Simulation summary

Calculations on Sr6Au5As (space group Immm) with r2SCAN yield a CIE L* of 73, an a* coordinate in CIELAB color space of -4, a color parameter b* of 14 and a C*_ab of 14.

With r2SCAN, we obtain for Pd2TiAl (space group P4/mmm) a CIE L* of 73, an a* coordinate in CIELAB color space of 5, a color parameter b* of 4 and a C*_ab of 6.

Calculations on Y4CuAg3 (space group P4/mmm) with r2SCAN yield a CIE L* of 70, an a* coordinate in CIELAB color space of 7, a color parameter b* of 7 and a C*_ab of 10.

With r2SCAN+rVV10, we obtain for chalcopyrite CdSnSb2 a CIE L* of 68, an a* coordinate in CIELAB color space of 1, a color parameter b* of -5 and a C*_ab of 5.

Calculations on Mg4Cu2Zn3 (space group C2/m) with r2SCAN yield a CIE L* of 88, an a* coordinate in CIELAB color space of 0.00, a color parameter b* of -2 and a C*_ab of 2.

Calculations on Cu5Au (space group Amm2) with r2SCAN yield a CIE L* of 85, an a* coordinate in CIELAB color space of -1, a color parameter b* of 6 and a C*_ab of 6.

With r2SCAN, we obtain for Pd5S2 (space group C2/c) a CIE L* of 72, an a* coordinate in CIELAB color space of 4, a color parameter b* of 3 and a C*_ab of 5.

With r2SCAN, we obtain for Y3Rh2Au (space group P4/mmm) a CIE L* of 73, an a* coordinate in CIELAB color space of 8, a color parameter b* of 13 and a C*_ab of 15.

With r2SCAN+rVV10, we obtain for Pt2Bi3 (space group R-3c) a CIE L* of 83, an a* coordinate in CIELAB color space of 1, a color parameter b* of 3 and a C*_ab of 3.

With r2SCAN, we obtain for Sr3Nb4O12 (space group Im-3) a CIE L* of 17, an a* coordinate in CIELAB color space of 7, a color parameter b* of -24 and a C*_ab of 25.

Calculations on YCuC (space group C2/m) with r2SCAN yield a CIE L* of 74, an a* coordinate in CIELAB color space of 2, a color parameter b* of 2 and a C*_ab of 3.

Calculations on V2Ni5Rh2 (space group P-1) with r2SCAN yield a CIE L* of 87, an a* coordinate in CIELAB color space of 0.00, a color parameter b* of 0.00 and a C*_ab of 1.